Computed values

According to rev-vdW-DF2, N2H4 adsorbed on bare Pd(111) (coverage 0.95 per nm², intact) has a shortest bond from adsorbate N to surface Pd of 2.11 angstrom.